crystal & symmetry & system & method & average volume per atom [Å^3/atom] \\
\hline
CsRbSe & P4/mmm & (4,4) superlattice & DFT-PBEsol & 44.8 \\